Calculated properties

clean (110) surface of RuAl, surface Al atom (bonded to 6 Ru and Al, and to F of the adsorbate; 0.2 Å above the adsorbate-free surface's top heavy atom; one of 2 alike) beside intact adsorbed WF6, surface coverage 1.00 nm⁻²; r²SCAN+rVV10 (remark: partly dissociated, with a bond stretched by over 18%; at best metastable, as a reacted form is lower); shortest Al–Ru bond: 2.55 angstrom; longest Al–Ru bond length: 2.74 angstrom; Al-Al bond distance: 2.98 angstrom; Al–F(ads) bond length: 1.86 angstrom